Calculated properties

According to r2SCAN, Cl on O's site next to Y on Zr's site in monoclinic ZrO2 (P21/c) (charge 0, on the O site with 3 Zr at 2.05 to 2.16 Å) has a Bader charge of O (one atom 3.3 Å from the defect's centre) of -1.36 e, a Bader charge of O (one atom 3.4 Å from the defect's centre) of -1.37 e, a Bader charge of O (mean over 2 atoms 3.5 Å from the defect's centre) of -1.35 e, a Bader charge of O (one atom 3.6 Å from the defect's centre) of -1.31 e, a Bader charge of O (mean over 2 atoms 3.9 Å from the defect's centre) of -1.33 e and a Bader charge of O (one atom 4.7 Å from the defect's centre) of -1.35 e. According to r2SCAN on r2SCAN+rVV10 geometries, an O atom (in C2H7O3Ti; bonded to C and Ti, and to Ti of the surface) of the adsorbed product of the step O-Ti(OMe)3* + H2O → O-Ti(OH)(OMe)2* + MeOH (earlier: Ti(OMe)4 monomer binds at O-H and loses OMe as MeOH) on hydroxylated anatase TiO2(001), with 4.7 terminal OH per nm² (coverage 0.78 per nm²) (remark: the real surface's full reconstruction is left out; the product may have lower forms) has a Bader charge of O (ground state) of -1.19 e, a Bader charge of O (with the core hole, counting its charge) of -0.73 e and an adsorbate's gain of Bader electrons with the core hole (which overstates the charge transfer) of 0.28. According to r2SCAN, a complex of interstitial H and Cl at the O position in cuprite (dicopper oxide) (charge 0, atom: O with 4 Cu at 1.82 to 1.96 Å, 2.0 Å from the defect) has a Bader charge of O (ground state) of -1.09 e and a change in the Bader charge of O (from the perfect crystal) of 0.01 e. At the r2SCAN on r2SCAN+rVV10 geometries level, a surface O atom (bonded to Hf, and to W of the adsorbate; 0.1 Å above the adsorbate-free surface's top heavy atom) beside reacted WCl6 (split into Cl5W (on Hf and O) and Cl (on Hf)) on amorphous HfO2 with 6.7 OH per nm² (coverage 0.84 per nm²) (remark: one small patch, and a learned potential made the glass; other products may be lower) shows a Bader charge of O (ground state) of -0.93 e.